Simulation summary

According to DFT-HSE06, the (11-20) surface of CuGePSe in R3m (9.6 Å film) has a theoretical band gap of 0.6 eV.

At the DFT-r2SCAN level, a (100)-oriented film of palladium silver fluoride PdAgF₄ (thickness ≈ 11 Å, indexed as {110} in the underlying tetragonal cell, Cl substituted for the outermost F) shows a work function of 6.0 eV.